DFT results

Crystal & Space group & System & Theory & Remark & Result \\
\hline
Ca2IrSn8 & P4/mmm & point defect Sr_Ca, 1 out of 8 & GGA-PBEsol & - & density of states within about 0.4 eV of the Fermi level 0.397 states/eV per atom \\
NaTcCl6 & R-3m & - & SOGGA & - & density of states within about 0.4 eV of the Fermi level 0.999 states/eV per atom \\
CaPdIn & P31m & point defect Li_Pd (next to 3 Ca and 6 In), 1 out of 9 & GGA-PBEsol & - & density of states within about 0.4 eV of the Fermi level 0.498 states/eV per atom \\
MnFe2Ni5 & C2/m & - & r2SCAN+rVV10 & - & density of states within about 0.4 eV of the Fermi level 0.571 states/eV per atom; spin polarisation near the Fermi level -47.22 %; largest spin moment on one atom 3.660 μB \\
V5Al & C2/m & point defect Mo_V (site 1 of 3), 1 out of 20 & optB86b-vdW & - & density of states within about 0.4 eV of the Fermi level 1.117 states/eV per atom \\
Ba2InTe4 & P21/m & - & r2SCAN+D4 & doubtful: the k-points may have missed a band edge, or a crossing of bands & density of states within about 0.4 eV of the Fermi level 0.027 states/eV per atom \\
Mn5Fe2 & C2/c & - & MS-B86bl & - & density of states within about 0.4 eV of the Fermi level 1.184 states/eV per atom \\
RhPt2Zn4 & I4/mmm & neutral Pt interstitial, 28-atom cell & GGA-PBEsol & - & density of states within about 0.4 eV of the Fermi level 0.275 states/eV per atom \\
SrLaCu2As2 & P-3m1 & neutral Sr-on-La antisite, 24-atom cell & GGA-PBEsol & - & density of states within about 0.4 eV of the Fermi level 0.355 states/eV per atom \\
Sr3Au2In7 & C2/m & point defect Ga_In (7-fold site), 1 out of 21 & HSE06 hybrid DFT & - & density of states within about 0.4 eV of the Fermi level 0.356 states/eV per atom \\
inverse Heusler Fe2CoAl & - & point defect Si_Al, 1 out of 8 & GGA-PBEsol & - & density of states within about 0.4 eV of the Fermi level 0.817 states/eV per atom; net spin moment of the cell 37.88 μB; largest spin moment on one atom 2.595 μB \\
Pt2S2SeTe & Cm & Cr substituting for Pt (next to 1 S, 2 Se and 3 Te), 1 in 12 & HSE06 hybrid DFT & - & density of states within about 0.4 eV of the Fermi level 0.117 states/eV per atom; spin polarisation near the Fermi level 2.50 %; net spin moment of the cell 2.974 μB; largest spin moment on one atom 3.074 μB \\
Pd2Sn4Sb & R-3m & - & DFT-LDA & - & density of states within about 0.4 eV of the Fermi level 0.455 states/eV per atom \\
Pt5InGe & P4/mmm & - & SOGGA & - & density of states within about 0.4 eV of the Fermi level 0.482 states/eV per atom \\
Zr4C2SiSn & P-6m2 & neutral point defect v_C, 32-atom host supercell & r2SCAN meta-GGA & - & density of states within about 0.4 eV of the Fermi level 0.429 states/eV per atom \\
Fe2CoPd9 & P4/mmm & point defect Zn_Co, 1 out of 4 & vdW-DF2 & - & density of states within about 0.4 eV of the Fermi level 1.090 states/eV per atom; spin polarisation near the Fermi level -48.36 %; net spin moment of the cell 41.37 μB; largest spin moment on one atom 3.117 μB \\
PdCu5 & Cmmm & - & GGA-PBEsol & - & density of states within about 0.4 eV of the Fermi level 0.319 states/eV per atom \\
FePtPd2 & P4/mmm & neutral point defect Pd_Fe, 32-atom host supercell & r2SCAN meta-GGA & - & density of states within about 0.4 eV of the Fermi level 0.766 states/eV per atom; spin polarisation near the Fermi level -33.03 %; net spin moment of the cell 32.58 μB; largest spin moment on one atom 3.507 μB \\
Ta4C2SiGe & P-6m2 & - & r2SCAN+SOC & - & density of states within about 0.4 eV of the Fermi level 0.310 states/eV per atom \\
D022 HfGa3 & I4/mmm & In substituting for Ga (site 2 of 2), 1 in 27 & HSE06 hybrid DFT & - & density of states within about 0.4 eV of the Fermi level 0.223 states/eV per atom \\
Hf3Zr3CN3 & Cm & point defect Ta_Hf (next to 3 N), 1 out of 9 & r2SCAN meta-GGA & - & density of states within about 0.4 eV of the Fermi level 0.411 states/eV per atom \\
Ti2Ru & P4/mmm & neutral point defect v_Ti (13-fold site), 24-atom host supercell & r2SCAN meta-GGA & - & density of states within about 0.4 eV of the Fermi level 0.709 states/eV per atom \\
Au5Ag2Cu & C2/m & - & BEEF-vdW & - & density of states within about 0.4 eV of the Fermi level 0.283 states/eV per atom \\
Si8GeCSn6 & Cm & - & optB88-vdW & - & density of states within about 0.4 eV of the Fermi level 0.111 states/eV per atom \\
TiMo2Se6 & P3m1 & neutral point defect v_Se (site 3 of 6), 36-atom host supercell & r2SCAN+rVV10 & - & density of states within about 0.4 eV of the Fermi level 0.246 states/eV per atom \\
In3Te2SeS & P-1 & - & r2SCAN meta-GGA & - & density of states within about 0.4 eV of the Fermi level 0.225 states/eV per atom \\
Y2Pt4NiGa3 & C222 & Cd substituting for Ga (8-fold site), 1 in 9 & HSE06 hybrid DFT & - & density of states within about 0.4 eV of the Fermi level 0.375 states/eV per atom \\
WCu4 & Pm & neutral point defect Cu_W (14-fold site), 30-atom host supercell & r2SCAN meta-GGA & - & density of states within about 0.4 eV of the Fermi level 0.522 states/eV per atom \\
Cr3Si-type trimolybdenum silicide & - & point defect Rh_Mo, 1 out of 24 & DFT-LDA & - & density of states within about 0.4 eV of the Fermi level 0.552 states/eV per atom \\
A15 Ti3Pd & - & - & optPBE-vdW & - & density of states within about 0.4 eV of the Fermi level 1.390 states/eV per atom \\
Ba5As2 & P-1 & neutral Ba vacancy (4-fold site), 28-atom cell & vdW-DF3-opt2 & - & density of states within about 0.4 eV of the Fermi level 0.956 states/eV per atom \\
SrAu2Ga & P63/mmc & - & mBEEF & - & density of states within about 0.4 eV of the Fermi level 0.433 states/eV per atom \\